Calculated properties

With G₀W₀@r2SCAN (with r2SCAN's spin-orbit coupling added), we obtain for BiSrO3 in P21/c a computed min. direct gap (G0W0, incl. SOC) of 2.03 eV and a computed G₀W₀+SOC gap difference Eg(direct) − Eg(fundamental) of 0.83 eV.
Calculations on Mg2CdSe3 in Cc with G₀W₀@r2SCAN (with r2SCAN's spin-orbit coupling added) yield a computed min. direct gap (G0W0, incl. SOC) of 3.40 eV and a computed G₀W₀+SOC gap difference Eg(direct) − Eg(fundamental) of 0.00 eV.
Calculations on magnesium sulfide in F-43m with G₀W₀@r2SCAN yield a computed min. direct gap (G0W0, incl. SOC) of 5.55 eV and a computed G₀W₀+SOC gap difference Eg(direct) − Eg(fundamental) of 0.00 eV.
Calculations on β-silicon nitride with G₀W₀@r2SCAN yield a computed min. direct gap (G0W0, incl. SOC) of 6.98 eV and a computed G₀W₀+SOC gap difference Eg(direct) − Eg(fundamental) of 0.23 eV.
With G₀W₀@r2SCAN (with r2SCAN's spin-orbit coupling added), we obtain for Ga2Si2O7 in C2/c a computed min. direct gap (G0W0, incl. SOC) of 7.25 eV and a computed G₀W₀+SOC gap difference Eg(direct) − Eg(fundamental) of 0.00 eV.
Calculations on Ruddlesden–Popper Ti2Sr3O7 with G₀W₀@r2SCAN (with r2SCAN's spin-orbit coupling added) yield a computed min. direct gap (G0W0, incl. SOC) of 4.20 eV and a computed G₀W₀+SOC gap difference Eg(direct) − Eg(fundamental) of 0.31 eV.
Calculations on TaInBi2O7 in Imma with G₀W₀@r2SCAN (with r2SCAN's spin-orbit coupling added) yield a computed min. direct gap (G0W0, incl. SOC) of 3.07 eV and a computed G₀W₀+SOC gap difference Eg(direct) − Eg(fundamental) of 0.00 eV.
With G₀W₀@r2SCAN (with r2SCAN's spin-orbit coupling added), we obtain for titanite-type TaAlCaO5 a computed min. direct gap (G0W0, incl. SOC) of 6.47 eV and a computed G₀W₀+SOC gap difference Eg(direct) − Eg(fundamental) of 0.11 eV.
Calculations on Sr3SbBO3 in P63/mmc with G₀W₀@r2SCAN (with r2SCAN's spin-orbit coupling added) yield a computed min. direct gap (G0W0, incl. SOC) of 3.63 eV and a computed G₀W₀+SOC gap difference Eg(direct) − Eg(fundamental) of 0.05 eV.
Calculations on AlGa3P4 in I-42m with G₀W₀@r2SCAN (with r2SCAN's spin-orbit coupling added) yield a computed min. direct gap (G0W0, incl. SOC) of 2.46 eV and a computed G₀W₀+SOC gap difference Eg(direct) − Eg(fundamental) of 0.02 eV.
Calculations on SbS2 in P21 with G₀W₀@r2SCAN (with r2SCAN's spin-orbit coupling added) yield a computed min. direct gap (G0W0, incl. SOC) of 1.94 eV and a computed G₀W₀+SOC gap difference Eg(direct) − Eg(fundamental) of 0.04 eV.
With G₀W₀@r2SCAN (with r2SCAN's spin-orbit coupling added), we obtain for cadmium diarsenide in I4122 a computed min. direct gap (G0W0, incl. SOC) of 1.54 eV and a computed G₀W₀+SOC gap difference Eg(direct) − Eg(fundamental) of 0.60 eV.
With G₀W₀@r2SCAN (with r2SCAN's spin-orbit coupling added), we obtain for TiBa4O6 in R-3c a computed min. direct gap (G0W0, incl. SOC) of 4.44 eV and a computed G₀W₀+SOC gap difference Eg(direct) − Eg(fundamental) of 0.00 eV.
With G₀W₀@r2SCAN (with r2SCAN's spin-orbit coupling added), we obtain for MgCdTe2 in P-4m2 a computed min. direct gap (G0W0, incl. SOC) of 2.59 eV and a computed G₀W₀+SOC gap difference Eg(direct) − Eg(fundamental) of 0.00 eV.
With G₀W₀@r2SCAN (with r2SCAN's spin-orbit coupling added), we obtain for WIn6O12 in R-3 a computed min. direct gap (G0W0, incl. SOC) of 3.92 eV and a computed G₀W₀+SOC gap difference Eg(direct) − Eg(fundamental) of 0.16 eV.
Calculations on SiSe in Cmc21 with G₀W₀@r2SCAN (with r2SCAN's spin-orbit coupling added) yield a computed min. direct gap (G0W0, incl. SOC) of 1.45 eV and a computed G₀W₀+SOC gap difference Eg(direct) − Eg(fundamental) of 0.09 eV.
With G₀W₀@r2SCAN (with r2SCAN's spin-orbit coupling added), we obtain for Sn3GeO8 in P3221 a computed min. direct gap (G0W0, incl. SOC) of 4.56 eV and a computed G₀W₀+SOC gap difference Eg(direct) − Eg(fundamental) of 0.00 eV.
With G₀W₀@r2SCAN (with r2SCAN's spin-orbit coupling added), we obtain for MgGaO(BO3) in Pnma a computed min. direct gap (G0W0, incl. SOC) of 6.57 eV and a computed G₀W₀+SOC gap difference Eg(direct) − Eg(fundamental) of 0.03 eV.
Calculations on AlGeO3 in P-31m with G₀W₀@r2SCAN (with r2SCAN's spin-orbit coupling added) yield a computed min. direct gap (G0W0, incl. SOC) of 6.18 eV and a computed G₀W₀+SOC gap difference Eg(direct) − Eg(fundamental) of 0.00 eV.
Calculations on LaTaO4 in Cmc21 with G₀W₀@r2SCAN (with r2SCAN's spin-orbit coupling added) yield a computed min. direct gap (G0W0, incl. SOC) of 5.60 eV and a computed G₀W₀+SOC gap difference Eg(direct) − Eg(fundamental) of 0.18 eV.
Calculations on yttrium borate in R-3c with G₀W₀@r2SCAN (with r2SCAN's spin-orbit coupling added) yield a computed min. direct gap (G0W0, incl. SOC) of 8.36 eV and a computed G₀W₀+SOC gap difference Eg(direct) − Eg(fundamental) of 0.32 eV.
Calculations on BeSiAsP in Cc with G₀W₀@r2SCAN (with r2SCAN's spin-orbit coupling added) yield a computed min. direct gap (G0W0, incl. SOC) of 1.92 eV and a computed G₀W₀+SOC gap difference Eg(direct) − Eg(fundamental) of 0.00 eV.
Calculations on rhombohedral lanthanum aluminate with G₀W₀@r2SCAN (with r2SCAN's spin-orbit coupling added) yield a computed min. direct gap (G0W0, incl. SOC) of 6.12 eV and a computed G₀W₀+SOC gap difference Eg(direct) − Eg(fundamental) of 0.07 eV.
With G₀W₀@r2SCAN (with r2SCAN's spin-orbit coupling added), we obtain for AlGaSb2 in R3m a computed min. direct gap (G0W0, incl. SOC) of 0.88 eV and a computed G₀W₀+SOC gap difference Eg(direct) − Eg(fundamental) of 0.00 eV.
Calculations on thorium nitride fluoride in R-3m with G₀W₀@r2SCAN (with r2SCAN's spin-orbit coupling added) yield a computed min. direct gap (G0W0, incl. SOC) of 3.80 eV and a computed G₀W₀+SOC gap difference Eg(direct) − Eg(fundamental) of 0.00 eV.
Calculations on lead zirconate in Amm2 with G₀W₀@r2SCAN (with r2SCAN's spin-orbit coupling added) yield a computed min. direct gap (G0W0, incl. SOC) of 3.98 eV and a computed G₀W₀+SOC gap difference Eg(direct) − Eg(fundamental) of 0.27 eV.
Calculations on zirconia in C2/m with G₀W₀@r2SCAN (with r2SCAN's spin-orbit coupling added) yield a computed min. direct gap (G0W0, incl. SOC) of 6.99 eV and a computed G₀W₀+SOC gap difference Eg(direct) − Eg(fundamental) of 0.25 eV.
With G₀W₀@r2SCAN (with r2SCAN's spin-orbit coupling added), we obtain for CdHgMg2Se4 in I-4 a computed min. direct gap (G0W0, incl. SOC) of 2.39 eV and a computed G₀W₀+SOC gap difference Eg(direct) − Eg(fundamental) of 0.00 eV.
With G₀W₀@r2SCAN (with r2SCAN's spin-orbit coupling added), we obtain for ZnMgSi2P4 in I-4 a computed min. direct gap (G0W0, incl. SOC) of 2.22 eV and a computed G₀W₀+SOC gap difference Eg(direct) − Eg(fundamental) of 0.00 eV.
With G₀W₀@r2SCAN (with r2SCAN's spin-orbit coupling added), we obtain for orthorhombic CaHfO3 in Pnma a computed min. direct gap (G0W0, incl. SOC) of 6.82 eV and a computed G₀W₀+SOC gap difference Eg(direct) − Eg(fundamental) of 0.00 eV.
Calculations on ZnMg4Se5 in R3m with G₀W₀@r2SCAN (with r2SCAN's spin-orbit coupling added) yield a computed min. direct gap (G0W0, incl. SOC) of 3.47 eV and a computed G₀W₀+SOC gap difference Eg(direct) − Eg(fundamental) of 0.00 eV.
Calculations on Al2AsP in P-4m2 with G₀W₀@r2SCAN (with r2SCAN's spin-orbit coupling added) yield a computed min. direct gap (G0W0, incl. SOC) of 2.43 eV and a computed G₀W₀+SOC gap difference Eg(direct) − Eg(fundamental) of 0.21 eV.